* copper–lanthanum neutral-atom pair in isolation, lowest electronic state found, classical scattering, repulsive part of the potential, vs. center-of-mass energy: scalar-relativistic PBE0 (remark: not checked against measurements) diffusion cross-section Q⁽¹⁾ at E = 100 eV 4.27 Å², diffusion cross-section Q⁽¹⁾ at E = 300 eV 2.76 Å², diffusion cross-section Q⁽¹⁾ at E = 1000 eV 1.58 Å², diffusion cross-section Q⁽¹⁾ at E = 3000 eV 0.845 Å²